Simulation summary

| formula | system | theory | remark | shortest S-Ni distance [Å] | shortest S-Si distance [Å] | Bader charge of the S solute [e] | expansion normal to the boundary, relative to the clean one [Å] |
|---|---|---|---|---|---|---|---|
| S_Ni substitutional defect at the (011) twin boundary of MnP-type NiSi | segregant areal density 3.01 nm^-2 | r²SCAN | the solute changed the boundary's structure | 2.19 | 2.20 | -1.45 | 0.35 |